DFT results

LDA run on rhombohedral InGaS2 [R3m, No. 160], nanosheet, 3-layer finished: hole effective mass (harmonic mean over directions) = 3.422 m₀
RPBE run on cubic SnSi7Ge8 [F-43m, No. 216] finished: hole effective mass (harmonic mean over directions) = 0.155 m₀
PBE+D3(BJ) run on Hf3Se5Te [R3], sheet, 2 layers (remark: doubtful: the gap is so narrow that the bands may be inverted) finished: hole effective mass (harmonic mean over directions) = 0.166 m₀
r2SCAN run on tetragonal SrPbTi2O6 [I-42m, No. 121] (remark: doubtful) finished: hole effective mass (harmonic mean over directions) = 1.074 m₀
PBE run on cubic In3GaP4 [P-43m, No. 215] finished: hole effective mass (harmonic mean over directions) = 0.124 m₀
PBE+D3(BJ) run on monoclinic SnSSe [C2/m, No. 12], nanosheet, 3-layer finished: hole effective mass (harmonic mean over directions) = 0.742 m₀
r²SCAN+rVV10 run on Sn2SiGeS8 [C2] finished: hole effective mass (harmonic mean over directions) = 0.976 m₀
PBEsol run on monoclinic AlGaSb2 [Cm, No. 8] (remark: doubtful: the gap is so narrow that the bands may be inverted) finished: hole effective mass (harmonic mean over directions) = 0.094 m₀
GLLB-SC run on Ge8SSe5Te2 [Pm] finished: hole effective mass (harmonic mean over directions) = 0.463 m₀
rev-vdW-DF2 run on monoclinic Hg2TeO4 [P2/c, No. 13] (remark: doubtful: the gap is so narrow that the bands may be inverted) finished: hole effective mass (harmonic mean over directions) = 0.722 m₀
PBE run on cubic Li4I3Cl [Pm-3m, No. 221] (remark: doubtful) finished: hole effective mass (harmonic mean over directions) = 0.959 m₀
r²SCAN+D3(BJ) run on monoclinic Bi2Sb4Te9 [Cm, No. 8] finished: hole effective mass (harmonic mean over directions) = 0.116 m₀
GLLB-SC run on 2H-WSSe finished: hole effective mass (harmonic mean over directions) = 0.731 m₀
PBE+D3(BJ) run on monoclinic MgSn5O6 [Pm, No. 6] finished: hole effective mass (harmonic mean over directions) = 0.999 m₀
PBE run on YInGa3Al3N8 [Pm] (remark: doubtful) finished: hole effective mass (harmonic mean over directions) = 1.109 m₀
rVV10 run on SnGe2SiO8 [Pm] finished: hole effective mass (harmonic mean over directions) = 1.419 m₀
PBE run on Al5In3P4As4 [P1] finished: hole effective mass (harmonic mean over directions) = 0.224 m₀, E_mix (ref. In2PAs and Al2PAs, both Cm) = 17.13 meV/atom
PBE run on Ga2SeS, nanosheet finished: hole effective mass (harmonic mean over directions) = 2.968 m₀
PBE run on orthorhombic BaSrF2Cl2 [Imma, No. 74] finished: hole effective mass (harmonic mean over directions) = 1.495 m₀, G_Hill = 18.57 GPa, E_VRH = 48.67 GPa, Γ-point frequency of the computational cell's topmost phonon branch = 296.4 cm-1, E_mix (ref. SrFCl and BaFCl, both P4/nmm) = 10.55 meV/atom, ν_VRH = 0.311
r2SCAN run on rhombohedral MoSeTe [R3m, No. 160], nanosheet, 1 ML finished: hole effective mass (harmonic mean over directions) = 0.757 m₀
rVV10 run on 3R-molybdenum(IV) selenide finished: hole effective mass (harmonic mean over directions) = 0.882 m₀; vs lab value: MoSe2 (phase not stated): hole mass = 0.67 m_e (monolayer, spin-resolved, lighter of two spin-split valence bands)
LDA run on orthorhombic AlInGaPSb2 [C2221, No. 20] (remark: doubtful: the gap is so narrow that the bands may be inverted) finished: hole effective mass (harmonic mean over directions) = 0.080 m₀
PBEsol run on monoclinic Bi3SbS3Te3 [Cm, No. 8] finished: hole effective mass (harmonic mean over directions) = 0.305 m₀, G_Hill = 16.83 GPa, E_VRH = 41.44 GPa
LDA run on SnGePI [Pmn21] finished: hole effective mass (harmonic mean over directions) = 0.704 m₀
optB86b-vdW run on monoclinic Zn8Se2Te3S3 [Pm, No. 6] finished: hole effective mass (harmonic mean over directions) = 0.225 m₀
PBE run on Zr2GeSi3N8 [Pm] (remark: doubtful) finished: hole effective mass (harmonic mean over directions) = 1.695 m₀
PBE run on cubic BaSrHfTiO6 [F-43m, No. 216] (remark: doubtful) finished: hole effective mass (harmonic mean over directions) = 1.237 m₀
PBE+D3(BJ) run on monoclinic CdZnAs2S6 [C2, No. 5] (remark: doubtful) finished: hole effective mass (harmonic mean over directions) = 1.011 m₀
PBEsol run on triclinic Al3In2BN6 [P1, No. 1] finished: hole effective mass (harmonic mean over directions) = 1.823 m₀, G_Hill = 108.5 GPa, E_VRH = 275.0 GPa, Γ-point frequency of the computational cell's topmost phonon branch = 796.0 cm-1, E_mix (ref. AlInN2 and AlBN2, both Cm) = 37.30 meV/atom, ν_VRH = 0.267
LDA run on rhombohedral BiSbTeSe2 [R3m, No. 160] (remark: doubtful: the gap is so narrow that the bands may be inverted) finished: hole effective mass (harmonic mean over directions) = 0.129 m₀
r2SCAN run on cubic CsRb3Au4 [Im-3m, No. 229] finished: hole effective mass (harmonic mean over directions) = 0.192 m₀, E_mix (ref. CsAu and RbAu, both Pm-3m) = 6.195 meV/atom
PBEsol run on orthorhombic K5NaMnCl8 [Immm, No. 71] (remark: doubtful) finished: hole effective mass (harmonic mean over directions) = 8.208 m₀